Simulation summary

compound, system, theory, remark, transition level above valence band of amorphous ZrO2 (+1/-1) [eV], transition level below conduction band of amorphous ZrO2 (+1/-1) [eV], transition level above valence band of amorphous Al2O3 (+1/-1) [eV], transition level below conduction band of amorphous Al2O3 (+1/-1) [eV]
H_i point defect near the interface of a-ZrO₂ on a-Al₂O₃, "z = 3.3 Å into a-ZrO₂ (z = 0 at interface 1), nearest bonded atoms 1 O at q = +1 and 2 Zr at q = -1", DFT-HSE06, one site in one model; this method missed its lab check, 3.88, 1.18, 3.91, 1.53